{"formula": "TiTa6W2", "sg": "C2/m", "xc": "r2SCAN", "worst-axis ρ0λ [×10⁻¹⁶ Ω m²]": 13.5}
{"formula": "CrB-type NdPt", "xc": "r2SCAN", "shear modulus [GPa]": 31.9, "E-modulus [GPa]": 86.5, "Poisson's ratio": 0.36, "calculated density [g/cm3]": 11.7, "bulk modulus [GPa]": 99.5, "A^U": 0.40}
{"formula": "AuSbO4", "sg": "Cmmm", "xc": "r2SCAN+rVV10", "Vzz at the Sb nucleus [×10²¹ V/m²]": -17.9, "η of the EFG at Sb": 0.98, "Sb quadrupolar coupling constant CQ (absolute value) [MHz]": 235, "highest nuclear quadrupole resonance frequency of antimony [MHz]": 62.3}
{"formula": "CsBe2P3O10", "sg": "C2/c", "xc": "r2SCAN shifted to the HSE06 gap", "direct absorption onset at α = 1 μm⁻¹ [eV]": 8.70, "calculated E_onset − Eg [eV]": 1.05, "direct absorption onset at α = 10 μm⁻¹ [eV]": 9.62, "optical absorption coefficient for vertical transitions at a wavelength of 589 nm [per μm]": 0.00, "maximum theoretical PV efficiency for a 0.5-micrometer-thick absorber (direct absorption only) [%]": 0.0}
{"formula": "Fe3IrPd12", "sg": "P4/mmm", "xc": "r2SCAN", "mean Bader basin volume V_Bader of Fe [Å³]": 10.8, "mean Bader basin volume V_Bader of Pd [Å³]": 15.3, "mean Bader basin volume V_Bader of Ir [Å³]": 16.6}
{"formula": "Ba2CuMn(P2O7)2", "sg": "P1", "xc": "r2SCAN+U", "stiffness coefficient c11 [GPa]": 192, "stiffness coefficient c12 [GPa]": 38.4, "stiffness coefficient c13 [GPa]": 48.4, "stiffness coefficient c22 [GPa]": 67.1, "stiffness coefficient c23 [GPa]": 27.7, "stiffness coefficient c33 [GPa]": 139}
{"formula": "TiMnIrAl", "sg": "I-4m2", "xc": "r2SCAN", "maximum spin moment within an atomic sphere [μ_B]": 3.61}
{"formula": "In2AsP", "sg": "P-4m2", "xc": "r2SCAN+rVV10", "ab-plane effective electron mass [mₑ]": 0.049, "electron mass parallel to the c-axis [mₑ]": 0.050}